r2SCAN run on amorphous Si42Y30Al28 oxynitride with 11% N (remark: a learned potential made the glass) finished: calculated gap with tail states = 4.010 eV
HSE06 run on amorphous Si64Al31Y5 oxynitride with 17% N (remark: a learned potential made the glass) finished: calculated gap with tail states = 4.835 eV
HSE06 run on Si₀.₇₆Ta₀.₁₇Y₀.₀₇O₂.₀₅ glass (remark: a learned potential made the glass) finished: calculated gap with tail states = 5.527 eV
HSE06 run on silicon lanthanum oxynitride glass (La/(Si+La) = 0.26, N/(N+O) = 0.17) (remark: a learned potential made the glass) finished: calculated gap with tail states = 4.785 eV
r2SCAN run on Si0.69Y0.23La0.08Ox glass (remark: a learned potential made the glass) finished: calculated gap with tail states = 4.503 eV
HSE06 run on Si₀.₄₅Al₀.₃₂Y₀.₂₃O₁.₇₂₅ glass (remark: a learned potential made the glass) finished: calculated gap with tail states = 5.723 eV
HSE06 run on SiMgLaOx glass (Si:Mg:La = 83:11:6) (remark: a learned potential made the glass) finished: calculated gap with tail states = 5.804 eV
HSE06 run on silicon strontium oxynitride glass (Sr/(Si+Sr) = 0.1, N/(N+O) = 0.35) (remark: a learned potential made the glass) finished: calculated gap with tail states = 4.471 eV
HSE06 run on amorphous Si74Y21Ti5 oxide (remark: a learned potential made the glass) finished: calculated gap with tail states = 5.064 eV
r2SCAN run on silicon lanthanum oxynitride glass (La/(Si+La) = 0.27, N/(N+O) = 0.38) (remark: a learned potential made the glass) finished: calculated gap with tail states = 3.249 eV
r2SCAN run on silicon tantalum scandium oxynitride glass (Ta/(Si+Ta+Sc) = 0.23, Sc/(Si+Ta+Sc) = 0.18, N/(N+O) = 0.25) (remark: a learned potential made the glass) finished: calculated gap with tail states = 2.965 eV
r2SCAN run on amorphous Si86Ta14 oxynitride with 22% N (remark: a learned potential made the glass) finished: calculated gap with tail states = 2.602 eV
HSE06 run on aluminum silicon strontium oxynitride glass (Si/(Al+Si+Sr) = 0.4, Sr/(Al+Si+Sr) = 0.13, N/(N+O) = 0.18) (remark: a learned potential made the glass) finished: calculated gap with tail states = 4.225 eV
HSE06 run on As–Se glass (40 at.% As and 60 at.% Se) (remark: a learned potential made the glass) finished: calculated band gap with tail states included = 1.90 eV
HSE06 run on aluminum silicon strontium oxynitride glass (Si/(Al+Si+Sr) = 0.45, Sr/(Al+Si+Sr) = 0.09, N/(N+O) = 0.08) (remark: a learned potential made the glass) finished: calculated gap with tail states = 4.970 eV
r2SCAN run on silicon magnesium oxynitride glass (Mg/(Si+Mg) = 0.07, N/(N+O) = 0.18) (remark: a learned potential made the glass) finished: calculated gap with tail states = 4.030 eV
HSE06 run on Al₀.₅₄Si₀.₂₃Sr₀.₂₃O₁.₅ glass (remark: a learned potential made the glass) finished: calculated gap with tail states = 5.296 eV
HSE06 run on Al₀.₅₂La₀.₂₉Ta₀.₁Si₀.₀₉O₁.₆₄₅ glass (remark: a learned potential made the glass) finished: calculated gap with tail states = 5.447 eV
HSE06 run on silicon aluminum oxynitride glass (Al/(Si+Al) = 0.41, N/(N+O) = 0.4) (remark: a learned potential made the glass) finished: calculated gap with tail states = 4.324 eV
HSE06 run on lanthanum silicon yttrium oxynitride glass (Si/(La+Si+Y) = 0.4, Y/(La+Si+Y) = 0.12, N/(N+O) = 0.28) (remark: a learned potential made the glass) finished: calculated gap with tail states = 4.027 eV
r2SCAN run on amorphous Si94La6 oxide (remark: a learned potential made the glass) finished: calculated gap with tail states = 4.946 eV
HSE06 run on Te–O glass (33.3 at.% Te and 66.7 at.% O) (remark: a learned potential made the glass) finished: calculated band gap with tail states included = 3.92 eV
HSE06 run on amorphous Al53Si31La16 oxide (remark: a learned potential made the glass) finished: calculated gap with tail states = 5.830 eV
HSE06 run on Si₀.₅₆La₀.₂₇Al₀.₁₇O₁.₇₈ glass (remark: a learned potential made the glass) finished: calculated gap with tail states = 5.486 eV
r2SCAN run on Si₀.₅₇Al₀.₃₃Y₀.₁O₁.₇₈₅ glass (remark: a learned potential made the glass) finished: calculated gap with tail states = 4.624 eV
HSE06 run on Si₀.₇₅Sr₀.₂₅O₁.₇₅ glass (remark: a learned potential made the glass) finished: calculated gap with tail states = 5.372 eV
HSE06 run on amorphous Si46Y37Al11La6 oxide (remark: a learned potential made the glass) finished: calculated gap with tail states = 5.673 eV
r2SCAN run on Si₀.₈₂Mg₀.₁₈O₁.₈₂ glass (remark: a learned potential made the glass) finished: calculated gap with tail states = 4.650 eV
HSE06 run on Si₀.₈₁Ta₀.₁₄Ti₀.₀₅O₂.₀₇ glass (remark: a learned potential made the glass) finished: calculated gap with tail states = 5.317 eV
HSE06 run on lanthanum silicon tantalum oxynitride glass (Si/(La+Si+Ta) = 0.39, Ta/(La+Si+Ta) = 0.07, N/(N+O) = 0.14) (remark: a learned potential made the glass) finished: calculated gap with tail states = 4.677 eV
r2SCAN run on SiAlLaOx glass (Si:Al:La = 79:14:7) (remark: a learned potential made the glass) finished: calculated gap with tail states = 3.919 eV
HSE06 run on Si₀.₄₄La₀.₃₇Ti₀.₁Al₀.₀₉O₁.₇₇ glass (remark: a learned potential made the glass) finished: calculated gap with tail states = 4.966 eV